At the r²SCAN molecular dynamics level, the recoil ejection of Cl from the surface of a-HfO2 carrying 6.7 OH nm⁻², 1.7 nm⁻² of which were then replaced by Cl (Cl sitting 2.32 Å below the top atom, 2-fold coordinated to substrate Hf, one run after a 6.859 eV kick straight out along the normal, lateral cell area 1.19 nm², 0 K) (remark: a learned potential made the glass) shows an outward normal displacement of Cl at t = 71.74 fs of 3.52 Å.